DFT results

According to DFT-PBE, PtNa2O2 (space group Immm) has a ΔHf of -1.03 eV per atom.
According to DFT-PBE, In2Pd3Tb (space group P-3m1) has a ΔHf of -0.71 eV per atom.